DFT results

monoclinic Ga2O3, cadmium-for-gallium substitution (Cd_Ga), octahedral Ga site, charge -1, no free-carrier scattering, 1e20 defects/cm³, averaged over directions
functional: r2SCAN + T-matrix and Boltzmann transport
remark: this method missed its lab check on dopants that give free carriers
κ_lat at 300 K with the defects modeled as pure mass disorder: 18.1 W/(m·K)

ZnInGaO4 (R3m), interstitial B, ordered model, charge +3, no free-carrier scattering, averaged over directions
functional: HSE06 (partly with r2SCAN force constants) + T-matrix and Boltzmann transport
remark: the same calculation in r2SCAN missed its lab check on dopants that give free carriers; the defect's scattering is probably a little low; the real, disordered material conducts heat much less well
lattice contribution to the thermal conductivity at 300 K with 1 × 10¹⁷ defects per cm³: 24.6 W/(m·K)
κph (T = 300 K, n_def = 1 × 10¹⁸ cm⁻³): 24.3 W/(m·K)
phononic thermal conductivity at 300 K with 1 × 10¹⁹ defects per cubic centimetre: 21.9 W/(m·K)
300 K lattice thermal conductivity at a defect density of 1E20 cm-3: 14.3 W/(m·K)

wurtzite GaN, cerium-for-gallium substitution (Ce_Ga), charge +1, no free-carrier scattering, averaged over directions
functional: r2SCAN + T-matrix and Boltzmann transport
remark: this method missed its lab check on dopants that give free carriers; the defect's scattering is probably a little low
lattice contribution to the thermal conductivity at 300 K with 1 × 10¹⁷ defects per cm³: 239 W/(m·K)
κph (T = 300 K, n_def = 1 × 10¹⁸ cm⁻³): 226 W/(m·K)
phononic thermal conductivity at 300 K with 1 × 10¹⁹ defects per cubic centimetre: 180 W/(m·K)
300 K lattice thermal conductivity at a defect density of 1E20 cm-3: 88.5 W/(m·K)
κL at 300 K with 1 × 10²¹ defects/cm³: 25.5 W/(m·K)

4H-SiC, iron-for-carbon substitution (Fe_C), 4H polytype, quasi-cubic (k) C site, charge +1, 1 unpaired electron, Fe relaxed off the site, like an interstitial beside a vacancy, no free-carrier scattering, averaged over directions
functional: r2SCAN + T-matrix and Boltzmann transport
remark: this method missed its lab check on dopants that give free carriers; the defect's scattering is probably a little low; leaves out scattering by the defect's spin or reorientation; may not be converged in the phonon mesh
lattice contribution to the thermal conductivity at 300 K with 1 × 10¹⁷ defects per cm³: 425 W/(m·K)
κph (T = 300 K, n_def = 1 × 10¹⁸ cm⁻³): 398 W/(m·K)
phononic thermal conductivity at 300 K with 1 × 10¹⁹ defects per cubic centimetre: 293 W/(m·K)
300 K lattice thermal conductivity at a defect density of 1E20 cm-3: 146 W/(m·K)

wurtzite AlN (P63mc), Ti on Al's site, charge -1, 2 unpaired electrons, no free-carrier scattering, 1e20 defects/cm³, averaged over directions
functional: PBEsol (partly with r2SCAN force constants) + T-matrix and Boltzmann transport
remark: the same calculation in r2SCAN missed its lab check on dopants that give free carriers; the defect's scattering is probably a little low; leaves out scattering by the defect's spin or reorientation
κL (300 K, defect IFC perturbation only): 169 W/(m·K)

bixbyite In2O3 (Ia-3), Be on In's site, C2-symmetric In site, charge +3, Be relaxed off the site, no free-carrier scattering, 1e20 defects/cm³
functional: r2SCAN + T-matrix and Boltzmann transport
remark: this method missed its lab check on dopants that give free carriers
κ_lat at 300 K with the defects modeled as pure mass disorder: 12.8 W/(m·K)